DFT results

DFT (r2SCAN) run on amorphous phase of In-Ga-Zn-O with 3:2:1 cation stoichiometry, Ga atom (neighbours O at 1.86, 1.87 and 1.88 Å; H at 1.57 Å; nearest metal Zn at 3.15 Å; 1.57 Å from the defect) at an O vacancy with one H 3.5 Å away (charge -1; as H on metal; the missing O was bonded to 1 Ga and 3 Zn; the metals nearest to the vacant site are Zn at 1.5 Å, Ga at 1.7 Å, Zn at 2.0 Å, In at 3.3 Å and Ga at 3.5 Å) (remark: such values missed their lab check; a learned potential made the glass; metals trap two of the electrons, and in HSE06 such forms are almost never as stable as charge +1) finished: ⁷¹Ga quadrupolar coupling constant C_Q = -14.8 MHz, asymmetry parameter of the nuclear quadrupole interaction = 0.77
HSE06 on r²SCAN geometries run on amorphous indium gallium oxide with an atomic In:Ga ratio of 1:5, Ga atom (bonded to 5 O; to 6 O without the defect; 2.77 Å from the defect) at an O vacancy holding two H (charge +2; as one H on metal and a hydroxyl; the missing O was bonded to 3 Ga; nearest metals Ga at 1.9 Å, Ga at 1.9 Å, Ga at 3.1 Å, Ga at 3.8 Å and Ga at 3.9 Å) (remark: such values missed their lab check; a learned potential made the glass) finished: ⁷¹Ga quadrupolar coupling constant C_Q = -16.0 MHz
DFT (r2SCAN) run on amorphous Ga2O3, Ga atom (bonded to 4 O at 1.79 to 1.88 Å), defect-free, quenched sample 5 (remark: such values missed their lab check; a learned potential made the glass; the sign means little, as η is near 1) finished: ⁷¹Ga quadrupolar coupling constant C_Q = -21.1 MHz, asymmetry parameter of the nuclear quadrupole interaction = 0.96
LAK on r²SCAN geometries run on amorphous gallium zinc oxide with an atomic Ga:Zn ratio of 5:1, Ga atom (bonded to 5 O; 3.87 Å from the defect) at an O vacancy (charge +2; the missing O was bonded to 3 Ga; nearest metals Ga at 1.6 Å, Ga at 2.2 Å, Ga at 2.6 Å, Ga at 3.3 Å and Ga at 3.4 Å) (remark: such values missed their lab check; a learned potential made the glass; includes a lasting rearrangement of the glass) finished: ⁷¹Ga quadrupolar coupling constant C_Q = 19.9 MHz
LAK on r²SCAN geometries run on amorphous indium gallium oxide with an atomic In:Ga ratio of 1:2, Ga atom (bonded to 5 O; 3.41 Å from the defect) at an O vacancy with two H 3.5 and 4.1 Å away (charge 0; as two H on metals; the missing O was bonded to 1 In and 2 Ga; the metals nearest to the vacant site are Ga at 2.0 Å, In at 2.0 Å, Ga at 2.3 Å, In at 3.0 Å and In at 3.5 Å) (remark: such values missed their lab check; a learned potential made the glass) finished: ⁷¹Ga quadrupolar coupling constant C_Q = -15.0 MHz
DFT (r2SCAN) run on amorphous phase of In-Ga-Zn-O with 1:1:2 cation stoichiometry, Ga atom (bonded to 4 O; 3.05 Å from the defect) at interstitial H (charge -1; as a hydroxyl; nearest metals Ga at 2.3 Å, Zn at 2.4 Å, In at 3.0 Å, Ga at 3.1 Å and In at 3.1 Å) (remark: such values missed their lab check; a learned potential made the glass; it may ionize in a larger cell; metals trap two of the electrons, and in HSE06 such forms are almost never as stable as charge +1; the sign means little, as η is near 1) finished: ⁷¹Ga quadrupolar coupling constant C_Q = -13.7 MHz, asymmetry parameter of the nuclear quadrupole interaction = 0.91
LAK on r²SCAN geometries run on amorphous Ga-Zn oxide (Ga:Zn = 1:1), Ga atom (with a share of the trapped electrons; neighbours O at 1.87, 1.88 and 1.95 Å; nearest metal Zn at 2.39 Å; 1.68 Å from the defect) at an O vacancy (charge 0; the missing O was bonded to 2 Ga and 1 Zn; nearest metals Ga at 1.7 Å, Zn at 1.9 Å, Ga at 2.9 Å, Ga at 3.0 Å and Ga at 3.6 Å) (remark: such values missed their lab check; a learned potential made the glass; includes a lasting rearrangement of the glass) finished: ⁷¹Ga quadrupolar coupling constant C_Q = 21.6 MHz, asymmetry parameter of the nuclear quadrupole interaction = 0.87
LAK on r²SCAN geometries run on amorphous gallium zinc oxide with an atomic Ga:Zn ratio of 2:1, Ga atom (bonded to 5 O; to 4 O without the defect; 3.66 Å from the defect) at interstitial H (charge -1; as H on metal; nearest metals Ga at 1.6 Å, Zn at 2.5 Å, Zn at 3.0 Å, Zn at 3.1 Å and Zn at 3.2 Å) (remark: such values missed their lab check; a learned potential made the glass; usually not the lowest form at this charge) finished: ⁷¹Ga quadrupolar coupling constant C_Q = 7.2 MHz
DFT (r2SCAN) run on amorphous gallium zinc oxide with an atomic Ga:Zn ratio of 1:2, Ga atom (bonded to 4 O at 1.81 to 1.88 Å) (the higher in coupling of 2 such), defect-free, quenched sample 6 (remark: such values missed their lab check; a learned potential made the glass) finished: ⁷¹Ga quadrupolar coupling constant C_Q = 15.0 MHz, asymmetry parameter of the nuclear quadrupole interaction = 0.88
DFT (r2SCAN) run on amorphous In-Ga-Zn oxide (In:Ga:Zn = 1:4:1), Ga atom (bonded to 5 O at 1.89 to 1.99 Å), defect-free, quenched sample 3 (remark: such values missed their lab check; a learned potential made the glass) finished: ⁷¹Ga quadrupolar coupling constant C_Q = 24.4 MHz, asymmetry parameter of the nuclear quadrupole interaction = 0.33
HSE06 on r²SCAN geometries run on amorphous phase of In-Ga-Zn-O with 2:3:1 cation stoichiometry, Ga atom (bonded to 5 O at 1.84 to 2.29 Å) (the higher in coupling of 2 such), defect-free, quenched sample 7 (remark: such values missed their lab check; a learned potential made the glass) finished: ⁷¹Ga quadrupolar coupling constant C_Q = 18.9 MHz
HSE06 on r²SCAN geometries run on amorphous indium gallium oxide with an atomic In:Ga ratio of 1:1, Ga atom (bonded to 6 O; 3.34 Å from the defect) at interstitial H (charge +1; as a hydroxyl; nearest metals Ga at 2.5 Å, In at 2.6 Å, In at 2.9 Å, Ga at 3.1 Å and Ga at 3.2 Å) (remark: such values missed their lab check; a learned potential made the glass) finished: ⁷¹Ga quadrupolar coupling constant C_Q = -26.5 MHz